When Ga3Nb (space group Fmmm, #69) is calculated with GGA-PBE, the mean density of states in a window of roughly ±0.4 eV centred on EF is 0.210 states/eV per atom.